[optB88-vdW//r2SCAN+rVV10] a-HfO2 with a surface OH coverage of 6.7 per nm², reaction [C2H3O2]* + HfCp(OMe)3 → OMe* + [C2H3O2]Hf(C5H5)(OMe)2* (HfCp(OMe)3 = (cyclopentadienyl)trimethoxohafnium) at a full inhibitor layer of acetic acid (bound by AcOH + OH* → C2H3O2* + H2O; 6.7 per nm²), less one molecule per cell,, 1.19 nm² cell (remark: not checked against measurements; a higher saddle may lie on the way; an unconfirmed saddle; one patch of a glass that a learned potential made): transition-state energy (relative to the separated reactants) = 0.19 eV, activation barrier (from the adsorbed state) = 1.16 eV